DFT results

[LAK with a full core hole on r2SCAN geometries] non-crystalline Ga-Zn oxide of metal composition Ga:Zn = 1:1, O atom (neighbours Ga at 1.80 Å (which has 4 O), Zn at 1.91 Å (4 O), Zn at 1.95 Å (5 O)), defect-free, quenched sample 6, 1 eV broadening, energy scale calibrated to ZnO's measured peak (remark: not checked against measurements; a learned potential made the glass): O K-edge absorption intensity at the top of peak 1 of 3 (as a cross section) = 1.02 Mb, cross section at the 2nd of 3 maxima in the O K-edge NEXAFS = 0.64 Mb, O K-edge XANES peak cross-section (peak 3 of 3) = 0.43 Mb
[r2SCAN+rVV10] clean p(2×2)-reconstructed Si(100) surface with asymmetric (buckled) dimers after uptake of 8.5 I atoms/nm², 1.18 nm² cell (remark: a rebuilt layer, which a real surface needn't reach): mean net Bader charge before modification, lifted surface Si atoms bonded to 3 added I atoms = 0.32 e, ⟨q_Bader⟩ after modification, lifted surface Si bonded to 3 added I = 1.23 e, initial (pre-modification) average length of the surviving Si–Si back bonds of a lifted surface Si that gains 3 I from the added atoms = 2.338 Å, bond length d_avg after modification (unbroken backbonds to Si neighbors, lifted surface Si coordinated to 3 added I) = 2.449 Å
[detailed balance with unit sticking on r2SCAN+rVV10//rev-vdW-DF2] MeCpH adsorbed on Si-terminated ZrSi2(021) (axes c < a < b), MeCpH: 1-methylcyclopentadiene (remark: the same calculation in rev-vdW-DF2 missed its lab check on binding energies): log₁₀ of the desorption rate coefficient in s⁻¹ at 200 °C = 1.1, log₁₀ of the desorption rate coefficient in s⁻¹ at 300 °C = 4.1, log₁₀ of the desorption rate coefficient in s⁻¹ at 400 °C = 6.2
[HSE06 ΔSCF on r2SCAN+rVV10 geometries] clean Ge(100)-p(2×2) surface with asymmetric dimers, C atom (bonded to 3 H and N; one of 2 alike) of intact adsorbed HNMe2, coverage 0.78 per nm²: C 1s binding energy (referenced to the vacuum level of the adsorbate-free surface, calibrated to one measured line) = 291.12 eV
[RPBE ΔSCF on r2SCAN+rVV10 geometries] pristine Co(0001), surface Co atom (bonded to 9 Co, and to Cl and W of the adsorbate; 0.2 Å above the adsorbate-free surface's top heavy atom; one of 3 alike) beside intact adsorbed WCl5, coverage 1.19 per nm² (remark: its lab check passed, but had no case like this; its calibration, in a metal, may not carry over; about the mean of a spin-split line): binding energy of the Co 2p3/2 photoemission line (zero at the Fermi level, calibrated using one measured line) = 778.15 eV
[ωB97M-V/SMD//B3LYP-D4] water attack that cleaves the Sn–N bond of the oxidized tin nitride surface model Sn(OH)3-NHSn(OH)3 in an aqueous medium, 3 further explicit waters, in pure water, hydrolysis (remark: this method missed its lab check; the metal has fewer neighbors than in many solids, so may react far more easily than its film; the metal may hold too few waters; ωB97M-V's barriers on metals are below measured ones; forms with a further bridge, which can be much lower, were left out): Gibbs free energy barrier at 25 °C (largest rise from the reactants or any preceding minimum) = 69.3 kJ/mol, log10(k_Eyring/s⁻¹) per bond at 25 °C in pure water = 0.7
[DD-r2SCAN] wurtzite aluminum nitride in P63mc, native N interstitial adjacent to Ga incorporated on the Al sublattice (N_i–Ga_Al), in its lowest form at each charge (remark: not checked against measurements): relaxation volume for q = +2, EF at the VBM = 14.1 Å3, relaxation volume at charge +2, Fermi level at the bottom of the conduction band = 28.1 Å3, linear strain dependence of the formation energy under in-plane biaxial tension on (001), defect charge +2, Fermi level pinned at the valence band edge = -40 meV/%, lowest slope of formation energy vs. tensile strain among defect orientations, uniaxial stress along [100], charge +2, Fermi level at the valence band maximum = -21 meV/%, strain coefficient of the formation energy (tension positive) for uniaxial loading along [100] with free lateral relaxation, most positive over orientations, charge +2, Fermi level at EV = -5 meV/%
[DFT-HSE06] wurtzite GaN in P63mc, Mn on Ga's site next to interstitial F, charge 0, spin 3/2, about Cs symmetry, nucleus: Ga with 4 N at 1.95 to 2.05 Å and 1 F at 2.04 Å, 3.15 Å from the atom with the most spin, mean of 2 alike (remark: the isotropic part lacks core polarization): Fermi contact term for ⁶⁹Ga = 14.6 MHz, Ga-69 dipolar hyperfine constant A_dip (A∥ = A_iso + 2A_dip) = 1.44 MHz
[DFT-r2SCAN] a-In–Ga–Zn–O with cation ratio In:Ga:Zn = 1:4:1, O atom (bonded to 2 Ga and 1 Zn; 3.50 Å from the defect) at interstitial H (charge +1; as a hydroxyl; nearest metals Ga at 2.3 Å, In at 2.8 Å, Ga at 3.0 Å, Zn at 3.1 Å and Ga at 3.2 Å) (remark: such values missed their lab check; a learned potential made the glass; includes a lasting rearrangement of the glass): nuclear quadrupole coupling constant C_Q of ¹⁷O = 6.27 MHz, EFG asymmetry parameter η = 0.54
[DD-r2SCAN] ZB gallium arsenide, missing As atom adjacent to a Ga antisite on the As site (v_As–Ga_As), net spin 1 μB at charge 0 and 0 μB at charge -1, in a metastable form at charge -1 (remark: such barriers missed their lab check, and real ones can be far lower): classical electron capture barrier at charge 0 from the configuration coordinate diagram = 0.42 eV, electron capture barrier from Marcus theory (initial charge state 0) = 0.41 eV, Marcus hole-capture barrier, q = -1 = 0.17 eV
[r2SCAN+rVV10] Al2O3(1-102) (α phase, hydroxylated, terminal OH: 4.1 nm⁻², bridging OH: 4.1 nm⁻²), C atom (bonded to H and 2 C; 2.4 Å above the adsorbate-free surface's top heavy atom; one of 2 alike) of intact adsorbed pyridine, coverage 0.82 per nm²: d_C-H = 1.08 Å, min. C-C bond distance = 1.38 Å, largest bond length d(C–C) = 1.39 Å
[DFT-HSE06] InAl3P4 in P-43m, Au on In's site, an ordered alloy, with the pure elements as reservoirs (remark: not checked against measurements): formation energy for EF in the middle of the band gap = 2.23 eV, favored charge state for the Fermi level at the gap center = -1 e, defect formation energy at the valence band maximum (q = +1) = 2.27 eV, defect formation energy at the valence band maximum (q = 0) = 2.52 eV, defect formation energy at the valence band maximum (q = -1) = 3.43 eV, defect formation energy at the valence band maximum (q = -2) = 4.78 eV